First-principles data

* amorphous-phase WO3, reaction W-O + NH3 → W-NH2 + H-O of one molecule with one W-O bond, TS for attack on W with 5 O ligands, at one bond of length 1.94 Å selected for a low transition state, leaving O attached to 2 W at 105° relative to the bond: r2SCAN+rVV10 (remark: a learned potential made the glass; other bonds change too; its cells are open ones, with large voids) Bader charge on the attacked W atom 2.97 e, Bader effective charge of the departing O atom -1.06 e, AIM charge on the nitrogen atom from the reactant molecule -1.34 e, Bader charge q(H) of the transferred atom 0.60 e
* Cu2Al3 in P-3m1, free-standing 0.74 nm diameter [2-1-10] nanowire, 12 atoms per repeat, as Al7Cu5: r2SCAN meta-GGA (remark: partly reconstructed from the ideal cut) average relaxation-induced bond strain with respect to the ideal as-cut geometry 0.9 %, maximum transverse internuclear separation d_max in the wire 6.5 Å
* bare β-Si3N4(0001), C atom (bonded to 3 H and C; 1.9 Å above the adsorbate-free surface's top heavy atom) of intact adsorbed Si(OEt)4, coverage 0.67 per nm²: HSE06 ΔSCF on r2SCAN+rVV10 geometries (remark: not checked against measurements; the surface is metastable, as it has a lower form; partly dissociated, with a bond stretched by over 18%) C 1s core-level shift (CLS) relative to C bonded to 3 H and C in gas-phase Si(OEt)4 0.59 eV
* S on N's site with added H near the interface of Al2O3 on GaN(0001), 4.1 Å into the GaN from interface 1, the Ga face, (0001), of GaN against Al2O3: TASK (remark: one site in one model; shallow levels aren't counted; its depth differs with its charge) q(E_F = E_VBM), GaN 2 e, equilibrium charge state with E_F at the conduction band edge of GaN 0.00 e